Calculated properties

model native oxide of W: a-WO$_3$, 4.1 OH nm⁻², reaction O-[C3H9Si]* + MoO2Cl2 → O-MoOCl2(O[C3H9Si])* at a full inhibitor layer of (dimethylamino)trimethylsilane (bound by SiMe3(NMe2) + H* → SiC3H9* + C2H7N; 2.7 per nm²), 1.46 nm² supercell by rev-vdW-DF2//r2SCAN+rVV10 (remark: not checked against measurements; one patch of a glass that a learned potential made) => apparent barrier (transition state vs. separated reactants) 1.50 eV, activation barrier from the adsorbed state 1.84 eV, final-state energy with products adsorbed, relative to reactants at infinite separation 0.03 eV